DFT results

Q: What does r²SCAN give for Hg1 Ni1 Pr1 (space group Cmcm) (remark: with spin-orbit coupling)?
A: The energy above the convex hull of competing phases is 28 meV atom⁻¹.